Compound & Space group & Case & Method & Volume [Å³ per atom] \\
\hline
La2PtGe2 & I41md & no spin & DFT (r2SCAN) & 24.7 \\
Sn$_{3}$O$_{5}$Te & #4 & - & r²SCAN+rVV10 & 15.8 \\
YCuNiS$_{4}$ & #7 & - & r²SCAN+rVV10 & 17.5 \\
BaLaMoReO$_{6}$ & #12 & - & hybrid DFT (HSE06) & 13.1 \\
NdFeSi & #129 & - & DFT (r2SCAN) & 19.7 \\
ZrAs$_{2}$O$_{5}$ & #15 & - & r²SCAN+rVV10 & 13.6 \\
ScCr$_{2}$As$_{2}$ & #139 & - & r²SCAN+rVV10 & 17.0 \\
Ni$_{2}$MoO$_{6}$ & #147 & - & r²SCAN+U & 13.0 \\